Computed values

[HSE06 ΔSCF on r²SCAN+rVV10 geometries] bare monoclinic HfO2(001), surface Hf atom (bonded to 5 O, and to O of the adsorbate; 0.7 Å below the adsorbate-free surface's top heavy atom) beside reacted MoO2Cl2 (split into ClMoO2 (on Hf and O) and Cl (on Hf)), coverage 0.95 per nm² (remark: its lab check passed, but had no case like this; the surface is metastable, as it has a lower form; its calibration, in a metal, may not carry over; other products may be lower; less sure for a transition metal in a compound): Hf 4f7/2 core-level binding energy (CLBE, from the surface's pre-adsorption vacuum level, aligned to one measured peak) = 21.98 eV